Calculated properties

crystal	symmetry	system	method	remark	result	expt.
Ir1 Mn1 Ti4	P4/mmm	Co_Ir defect, sublattice concentration 1/4	DFT-PBEsol	-	density of states within about 0.4 eV of the Fermi energy 1.253 states/eV per atom; total spin moment per cell 0.001 μB; maximum atom-resolved spin moment 0.000 μB	-
corundum-type gallium(III) oxide	-	Cr_Ga defect, sublattice concentration 1/16	DFT-PBEsol	-	total spin moment per cell 3 μB; maximum atom-resolved spin moment 2.496 μB	-
O6 Sc2 Sr1 Ti1	Pmn2_1	K_Sr defect, sublattice concentration 1/4	HSEsol	-	theoretical maximum gap around the Fermi energy 2.823 eV; theoretical energy gap between occupied and unoccupied states 1.941 eV; total spin moment per cell 1 μB; maximum atom-resolved spin moment 0.740 μB	-
SnGe3SSe3	Pm	-	SevenNet-l3i5 (machine-learned potential)	doubtful: the cell is unstable against strain in DFT	G_Hill 13.64 GPa; Hill Young's modulus E_H 35.88 GPa; ν_VRH 0.315; speed of sound (longitudinal, polycrystalline) 3.170 km s⁻¹; v_t (polycrystal) 1.646 km s⁻¹; Debye temperature from elastic constants 187.7 K	-
As2 Bi1 Sb1	Pm	-	DFT-PBEsol	-	average volume per atom 26.2 Å3/atom	-
SrRuRhP2	I-4m2	(100) surface, 5.9 Å film	HSE03	-	theoretical band gap 0.00 eV	-
Cs1 In2 O2 Rb1	Cm	-	SevenNet-l3i5 (machine-learned potential)	-	min. optical phonon freq. at Γ (imag. as negative) 29.44 cm^-1	-
Hg2Zn7CdS4Se6	Cm	-	DFT-r2SCAN	-	average volume per atom 23.3 Å3/atom	-
calcium orthovanadate	C2/m	Au_V defect, sublattice concentration 1/8	DD-r²SCANH	doubtful	theoretical maximum gap around the Fermi energy 3.097 eV	undoped Ca3V2O8 (R3c): optical gap 3.5 eV (fundamental absorption boundary, optical absorption)
Ga6 Se1 Te5	Cm	2D sheet, 2-layer	r²SCAN+D3(BJ)	doubtful	VBM depth below vacuum 5.11 eV	-
C1 Hf2	Fd-3m	-	DFT-r2SCAN	-	density of states within about 0.4 eV of the Fermi energy 0.369 states/eV per atom	-
Cd2 Pb1 S5 Sn2	C2/m	-	DFT-PBEsol	doubtful: the gap is so narrow that the bands may be inverted	electron effective mass m* 0.27 m_0	-
Hf3Zn3N	Fd-3m	Ga substituting for Zn (12-fold site), 1 in 12	DFT-PBEsol	-	density of states within about 0.4 eV of the Fermi energy 0.571 states/eV per atom	-
Hg5Se2Te3	I-4m2	(100) surface, 6.8 Å film	DFT-PBEsol	-	EA 4.49 eV	-
I4 K1 Rb2 Tl1	P2/m	neutral V_Tl defect, periodic cell with 32 atoms	DD-r²SCANH	doubtful: the k-mesh, or the interpolation on it, may be too coarse	theoretical maximum gap around the Fermi energy 4.587 eV	-
P6 Sc5 Zr1	C2/m	(010) slab, d_slab = 16.7 Å	DFT-PBEsol	-	surface formation energy 1.68 J/m^2	-
Ba1 Cl4 Pb1	P4/mmm	(101) slab, d_slab = 12.2 Å	DFT-PBEsol	-	EA 3.74 eV	-
Al2 As3 In3 P2	Imm2	-	DFT-PBEsol	-	hole effective mass m_h* harmonically averaged over directions 0.141 m_0; G_Hill 33.29 GPa; Hill Young's modulus E_H 85.62 GPa; ν_VRH 0.286; Vickers hardness (empirical model) 5.027 GPa	-
Ir1 Na1 S2	P-3m1	neutral Li_i defect, relative to the pure elements, supercell of 36 atoms	PET-OMat-S (machine-learned potential)	-	E_form 0.09 eV	-
In3Ga2P4Sb	Cm	-	GFN1-xTB (tight binding)	-	average volume per atom 25.9 Å3/atom	-
In1 Ni2 Pd1 Sb1	P3m1	(11-20) slab, d_slab = 6.3 Å	DFT-HSE06	-	density of states within about 0.2 eV of the Fermi energy 0.387 states/eV per atom	-
In5 P3 S3	Pm	Tl_In defect (next to 1 P and 3 S), sublattice concentration 1/15	r²SCAN+rVV10	doubtful: it includes the strain energy of another functional's geometry	substitutional energy 1.31 eV	-
Hf1 N6 Nb2 V3	P3m1	-	HSEsol	-	density of states within about 0.4 eV of the Fermi energy 0.204 states/eV per atom	-
Ir4 Ru1 Y5	P4/mmm	(110) slab, d_slab = 9.6 Å	DFT-HSE06	doubtful	density of states within about 0.2 eV of the Fermi energy 0.430 states/eV per atom	-